crystal & symmetry & system & functional & surface energy γ [J/m^2] \\
\hline
NaPrTe2 & R-3m & (10-14) surface & r²SCAN+rVV10 & 0.43 \\